First-principles data

| compound | space group | method | crystallographic density Dx [g/cm³] | decomposition energy ΔEd (compound minus competing phases) [meV atom⁻¹] | electronic density of states at the Fermi level N(EF) [per eV per atom] |
|---|---|---|---|---|---|
| TaMoSe2S2 | P-6m2 | r²SCAN+D4 | 6.75 | -2 | 0.37 |